Simulation summary

Cu2Au5Zn [I4/mmm] by DFT-r2SCAN → avg. Bader vol. (Cu) 11.6 Å^3, avg. Bader vol. (Au) 18.1 Å^3, avg. Bader vol. (Zn) 12.0 Å^3
Zr6As2S [C2/m] by DFT-r2SCAN → S quadrupolar coupling constant CQ (absolute value) 2.70 MHz, highest S NQR frequency 1.40 MHz
Ca6Au2Ga [Fmmm] by DFT-r2SCAN → spectral width of the hyperbolic regime 0.00 eV, ⟨ε2^inter⟩ (800–2500 nm) 33
GdY3O6 [C2] by DFT-r2SCAN → elastic constant C11 236 GPa, elastic constant C12 111 GPa, elastic constant C13 92.6 GPa, elastic constant C22 218 GPa, elastic constant C23 111 GPa, elastic constant C33 236 GPa
Pr3ReO8 [P2_1/c, #14] by DFT-r2SCAN → electron DOS effective mass 3.5 m_0, Nc at 300 K 1.6e+20 cm^-3, energy of the next conduction band above the lowest one 0.00 eV, effective hole mass 8.1 m_0, density-of-states mass md* for holes 8.3 m_0, effective DOS Nv (T = 300 K) 6e+20 cm^-3
MgFe(SeO4)2 [I-4m2, #119] by r²SCAN+U → elastic constant C11 136 GPa, elastic constant C12 34.6 GPa, elastic constant C13 82.3 GPa, elastic constant C33 259 GPa, elastic constant C44 27.9 GPa, elastic constant C66 19.2 GPa
TiTaGaN [P-6m2, #187] by DFT-r2SCAN → Ti 3d PDOS at EF (states/eV/Ti atom) 0.93, Ta 5d PDOS at EF (states/eV/Ta atom) 0.68, Ga 4s PDOS at EF (states/eV/Ga atom) 0.033, Ga 4p PDOS at EF (states/eV/Ga atom) 0.12, N 2p PDOS at EF (states/eV/N atom) 0.098
Sr2Cu4SnAs3 [P-4m2, #115] by DFT-r2SCAN → worst-axis resistivity scaling figure of merit ρ0 × λ 74.3 ×10⁻¹⁶ Ω m²
Cs2TlSb2Cl9 [P-3m1] by r²SCAN+rVV10 → electric field gradient Vzz at Cs 0.99 ×10²¹ V/m², EFG asymmetry parameter η at the Cs site 0.00, Cs quadrupolar coupling constant CQ (absolute value) 0.082 MHz, highest Cs NQR frequency 0.018 MHz, electric field gradient Vzz at Tl 1.03 ×10²¹ V/m², EFG asymmetry parameter η at the Tl site 0.00
Sr2Pd3Bi [R-3m, #166] by DFT-r2SCAN → free-carrier plasma frequency 4.28 eV, RMS Fermi velocity 6.83 ×10⁵ m/s, ρλ 19.5 ×10⁻¹⁶ Ω m², lowest Drude plasma frequency 3.57 eV, plasma frequency along the direction where it is highest 5.44 eV, best-axis ρλ 13.2 ×10⁻¹⁶ Ω m²
Cs2LiCeI6 [Fm-3m, #225] by r²SCAN+U → magnetization 0.026 T
CaSn2F6 [C2/c, #15] by DFT-r2SCAN → formation energy relative to the convex hull 47 meV per atom, atomisation energy per atom 4.52 eV atom⁻¹, density ρ 4.57 g cm⁻³, ΔHf (incl. SOC) -2.972 eV atom⁻¹
NaCd2MoF8 [Cmmm] by r²SCAN+U shifted to the HSE06 gap → refractive index at 589 nm for light polarized along a 1.54, refractive index along the b axis at 589 nm 1.55, refractive index for 589 nm light polarised parallel to the c-axis 1.57
Mn(H2SO4)2(HSO4)2 [P2_1/c, #14] by r²SCAN+U+rVV10 → shortest H–O bond length 1.00 Å, shortest S–O bond length 1.44 Å, shortest Mn–O bond length 2.12 Å
BiInGeO5 [C2/c, #15] by DFT-r2SCAN → ∂Eg/∂p 44.6 meV/GPa, calculated hydrostatic deformation potential of the gap (dE_g/dlnV) -4.82 eV, calculated aV (lowest direct gap) -4.75 eV, B 108 GPa
K3SiTe3 [C2/m, #12] by r²SCAN+rVV10 shifted to the HSE06 gap → zero-frequency electronic refractive index 2.22, electronic part of the relative permittivity (εel) 4.94, n at 589 nm 2.40, optical anisotropy Δn in the long-wavelength limit 0.123, refractive-index anisotropy at 589 nm 0.150, Abbe no. 8.3
AgTeO4 [P21/c] by DFT-r2SCAN → ∂Eg/∂p 5.7 meV/GPa, calculated hydrostatic deformation potential of the gap (dE_g/dlnV) -0.62 eV, calculated aV (lowest direct gap) -0.56 eV, normalized volume derivative of the magnetic moment, (V/M)(dM/dV) -0.41, B 110 GPa
La3IrPd2Sn3 [P-62m, #189] by DFT-r2SCAN (remark: metallic, and in good metals electrons carry most of the heat) → bulk/shear modulus ratio 2.15, longitudinal sound velocity vL 4.11 km/s, S-wave velocity VS 2.20 km/s, average acoustic velocity 2.46 km/s, θD 255 K, minimum lattice thermal conductivity 0.57 W/(m·K)
CuMg14ZnO16 [P4/mmm, #123] by DFT-r2SCAN → formation energy relative to the convex hull 22 meV per atom, atomisation energy per atom 5.07 eV atom⁻¹, density ρ 4.03 g cm⁻³
Na5V2N5 [C2/m] by DFT-r2SCAN → volume 12.4 Å^3/atom
RhIrGe2 [Pmn21] by DFT-r2SCAN → rigidity modulus 66.3 GPa, Young's modulus 177 GPa, ν 0.33, density ρ 11.9 g cm⁻³, B 165 GPa, universal anisotropy index (5G_V/GR + KV/KR − 6) 2.0
Li3CrCl6 [R-3, #148] by r²SCAN+U → 3d-projected electron count per Cr site in the occupied bands 4.4, centre of gravity of the occupied Cr 3d states with respect to the top of the valence band -1.86 eV, 3p-projected electron count per Cl site in the occupied bands 5.6, centre of gravity of the occupied Cl 3p states with respect to the top of the valence band -1.61 eV
SrMo2Si2C [P4/mmm] by DFT-r2SCAN → calculated Eg 0.00 eV
ScPS4 [P-1, #2] by GW (G₀W₀@r²SCAN) → calculated Eg 3.33 eV